First-principles data

Calculations on Pt2S2SeTe [Pm, monoclinic] (sheared by +1.5% between the [010] and [100] axes) with r2SCAN+D3(BJ) yield a density of states within about 0.2 eV of the Fermi level of 0.177 states/eV per atom, an energy relative to the unstrained cell of 0.534 meV/atom and a shear stress of 0.543 GPa.
With DFT-r2SCAN, we obtain for ZnBeTe2 [Pmn2_1, orthorhombic] (uniaxial strain ∥ [001]: +2.4%) a lattice constant a of 4.124 Å, a lattice constant b of 8.278 Å, a lattice constant c of 6.024 Å, a density of 5.323 g/cm³, a mean distance to the nearest neighbour of 2.501 Å and a shortest distance from Be to its first shell of neighbours of 2.452 Å.
Calculations on Mg2Na2SbP [P4/nmm, tetragonal] (superlattice, 2/2 stacking) with DFT-PBEsol yield a hole mass (harmonic mean over directions) of 0.433 m_e, a shear modulus (Hill average) of 19.12 GPa, a Young's modulus (Hill average) of 48.24 GPa, an elastic constant C11 of 73.19 GPa, an elastic constant C12 of 6.76 GPa and an elastic constant C13 of 20.43 GPa.
Calculations on AlB4N5 [I-4, tetragonal] (at a pressure of 4 GPa) with BEEF-vdW yield a calculated band gap of 4.28 eV.